First-principles data

Compound	Symmetry	Theory	Result
trigonal Au6 In1 Sr2	P-3m1, trigonal	r²SCAN	reflectance (λ = 450 nm) 61 %; reflectance (λ = 550 nm) 69 %; reflectance (λ = 633 nm) 69 %; reflectance (λ = 650 nm) 69 %
PtAu2Zn4	Cmmm	r²SCAN	ε2 at 0.5 eV excluding the intraband (Drude) term 95; ε2 at 0.75 eV excluding the intraband (Drude) term 64; ε2 at 1 eV excluding the intraband (Drude) term 33; ε2 at 1.25 eV excluding the intraband (Drude) term 25; ε2 at 1.5 eV excluding the intraband (Drude) term 18; ε2 at 2 eV excluding the intraband (Drude) term 11
triclinic Cu3 I1 Se1	P1, triclinic	r2SCAN+rVV10	electron effective mass m* (in-plane) 0.22 m₀; density of states effective mass for electrons 0.27 m₀; NC (300 K) 3.5e+18 per cm³; spacing of the two lowest CBs 1.81 eV; mh* 0.43 m₀; hole effective mass parallel to the layers 0.29 m₀
ZnBeSe2	Cm	r²SCAN	convex hull distance ΔE_hull 36 meV/atom; cohesive energy 3.44 eV atom⁻¹; mass density 4.84 g/cc